First-principles data

- Pb6GeSn5 (P3m1, No. 156): PET-MAD-S 1.6 (machine-learned potential) elastic constant C44 11.51 GPa, Poisson's ratio (Hill average) 0.330, longitudinal speed of sound in a polycrystal 2.806 km/s, transverse speed of sound in a polycrystal 1.413 km/s, elastic Debye temperature 141.1 K
- BiSrKI6 (P312, No. 149): DFT (r2SCAN) (remark: doubtful) mean electron effective mass 1.14 electron masses